formula	space group	case	lab value	theory	remark	result
Sr2CoMnSi2O10	P-1	element: O	-	r2SCAN	-	E_f(V_O) at the surface 0.33 eV
LaTh2Ru3	Pmmn	-	-	r2SCAN	with spin-orbit coupling	energy relative to competing phases 52 meV atom⁻¹
As₄Ba₂Si	I4̄2d	-	-	r2SCAN+rVV10	-	computed energy band gap 0.86 eV
Cu₆F₂₄LiTl₈Y	Pm3̄	-	-	HSE06	-	computed energy band gap 3.56 eV
AlTa₃	Pm3̄n	-	-	PBEsol, with faces that a learned potential relaxed and DFT didn't	-	formation energy of a 5 nm nanoparticle from MLIP-relaxed slabs (no DFT relaxation) 0.217 eV/atom
BaC₉O₆Zr₁₂	C2/m	-	-	r2SCAN	-	bulk elastic modulus 139 GPa
russellite BWO	-	-	-	the study of doping limits (r2SCAN, against HSE06's band edges)	-	p-type doping limit above the VBM 1.34 eV
(110) Pd₁₆Se₇ surface	I4̄3m	-	-	r2SCAN	-	ΔE_H* (r2SCAN) -0.44 eV; r²SCAN adsorption energy of CH₃ 0.80 eV; atomic hydrogen adsorption energy minus CH₃ adsorption energy from the r²SCAN meta-GGA -1.24 eV
Co₆Ge₆Li	P6/mmm	-	-	r2SCAN	-	shear modulus of elasticity 105 GPa; Young's modulus E 261 GPa
C₃Se₆Zr₈	P2₁/m	-	-	r2SCAN	-	formation enthalpy -1.32 eV/atom
Cu₄Mg₃O₈Te	R3̄m	-	-	HSE06	-	magnetization M 0.00 Bohr magnetons per atom
Pd₁₉Tl₅	Pmmm	-	-	r2SCAN	-	shear modulus of elasticity 39 GPa; Young's modulus E 107 GPa
rock-salt yttrium monoselenide	Fm3̄m	-	-	r2SCAN	-	magnetization M 0.00 Bohr magnetons per atom
GeS₃Sc	R3̄	-	-	r2SCAN	-	bulk elastic modulus 27 GPa
CaGeO3 perovskite	Pnma	-	-	HSE06	-	magnetization M 0.00 Bohr magnetons per atom
O₁₆SiTe₄Tl₁₂	I4̄3m	-	-	r2SCAN	-	cell volume per atom 20.8 Å³ per atom
(110) Cs₃Ge₄LiO₁₀ surface	P4̄2₁m	-	-	r2SCAN	-	surface energy γ 0.45 J m⁻²
anti-bixbyite zinc nitride	-	-	formation enthalpy -5.4 kcal/mol (298.15 K)	r2SCAN	-	formation enthalpy -0.03 eV/atom
AuNaS₄Sr₄	Cmcm	-	-	r2SCAN	-	computed energy band gap 0.00 eV
Bi₁₈Cs₂N₁₈Zr₂₇	P3m1	-	-	r2SCAN	-	cell volume per atom 22.6 Å³ per atom
BaPdPt₂	R3̄m	-	-	PBEsol	-	bulk elastic modulus 132 GPa
RbPaO3	Pm-3m	-	-	r2SCAN	-	cell volume per atom 16.8 Å³ per atom
KLa₁₂O₂₄Sn₂V	R3	-	-	r2SCAN	-	bulk elastic modulus 97 GPa
Hf₂Mo₃N₆	P6₃/mcm	-	-	r2SCAN	-	formation enthalpy -1.06 eV/atom